9R-zinc sulfide by Stillinger-Weber (force field) -> bulk modulus B 79 GPa [lab value: ZnS (sphalerite, F-43m): bulk modulus = 75.2 GPa (adiabatic)]
trigonal Sb4TeSe3I4 (#156) by r2SCAN+D4 -> conduction-band effective mass 2.82 m0